Calculated properties

GeSi3 [P-4m2], interstitial Ni, an ordered alloy by r2SCAN with HSE06 band edges (remark: a lower state may be missing; a further charge may be stable; this method missed its lab check) → stable dopant charge state q (the only one) 0.00 e